| formula | space group | theory | result |
|---|---|---|---|
| C14H20Cl2N4O4 | P-1 | r²SCAN+rVV10 | electron density of states mass 13 m_e; effective density of conduction states at 300 K 1.2e+21 per cm³; distance to the next conduction band 1.18 eV; hole mass 15 m_e; hole density of states mass 12 m_e; effective density of valence states at 300 K 1e+21 per cm³ |
| Ca5 O6 Zn1 | C2/m | r2SCAN | electron density of states mass 0.43 m_e; effective density of conduction states at 300 K 7.1e+18 per cm³; distance to the next conduction band 1.99 eV; hole mass 4.4 m_e; hole density of states mass 11 m_e; effective density of valence states at 300 K 8.9e+20 per cm³ |
| Cs3 Pu1 S8 Y3 | R-3m | r²SCAN+rVV10 | electron density of states mass 6.2 m_e; effective density of conduction states at 300 K 3.9e+20 per cm³; distance to the next conduction band of its spin 0.09 eV; distance to the conduction bottom of the other spin 1.14 eV; hole mass 2.1 m_e; hole density of states mass 2.0 m_e |
| Ba1 Bi1 In1 O6 Sr1 | F-43m | r2SCAN | electron density of states mass 0.13 m_e; effective density of conduction states at 300 K 1.2e+18 per cm³; hole mass 2.2 m_e; hole density of states mass 6.6 m_e; effective density of valence states at 300 K 4.3e+20 per cm³; distance to the next valence band 0.00 eV |
| C29H33BNO2P | P1 | r²SCAN+rVV10 | electron density of states mass 3.3 m_e; effective density of conduction states at 300 K 1.5e+20 per cm³; distance to the next conduction band 0.11 eV; hole mass 16 m_e; hole density of states mass 11 m_e; effective density of valence states at 300 K 8.7e+20 per cm³ |
| Mg1 O12 V5 | P1 | r²SCAN+U | electron density of states mass 2.5 m_e; effective density of conduction states at 300 K 1e+20 per cm³; distance to the next conduction band of its spin 0.02 eV; distance to the conduction bottom of the other spin 0.19 eV; hole mass 7.6 m_e; hole density of states mass 5.8 m_e |
| Fe1 S1 Se1 | Pmn2_1 | r2SCAN | electron density of states mass 3.7 m_e; effective density of conduction states at 300 K 1.8e+20 per cm³; distance to the next conduction band 0.00 eV; hole mass 0.98 m_e; hole density of states mass 1.6 m_e; effective density of valence states at 300 K 5e+19 per cm³ |
| SrCd2UO6 | R3 | r2SCAN | electron density of states mass 37 m_e; effective density of conduction states at 300 K 5.5e+21 per cm³; distance to the next conduction band 0.58 eV; hole mass 6.1 m_e; hole density of states mass 12 m_e; effective density of valence states at 300 K 9.8e+20 per cm³ |
| Br6 Na3 Tm1 | C2 | r²SCAN+rVV10 | electron density of states mass 2.9 m_e; effective density of conduction states at 300 K 1.3e+20 per cm³; distance to the next conduction band 0.09 eV; hole mass 2.5 m_e; hole density of states mass 4.4 m_e; effective density of valence states at 300 K 2.3e+20 per cm³ |
| O2 Si1 | Pnnm | r2SCAN | electron density of states mass 0.57 m_e; effective density of conduction states at 300 K 1.1e+19 per cm³; distance to the next conduction band 1.81 eV; hole mass 3.9 m_e; hole density of states mass 6.4 m_e; effective density of valence states at 300 K 4.1e+20 per cm³ |
| H3 O3 P1 | Pna2_1 | r²SCAN+rVV10 | electron density of states mass 5.0 m_e; effective density of conduction states at 300 K 2.8e+20 per cm³; distance to the next conduction band 0.00 eV; hole mass 8.6 m_e; hole density of states mass 8.4 m_e; effective density of valence states at 300 K 6.1e+20 per cm³ |
| Ir1 O7 Y3 | Cmcm | r2SCAN | electron density of states mass 6.7 m_e; effective density of conduction states at 300 K 4.3e+20 per cm³; distance to the next conduction band of its spin 0.00 eV; hole mass 3.8 m_e; hole density of states mass 7.8 m_e; effective density of valence states at 300 K 5.5e+20 per cm³ |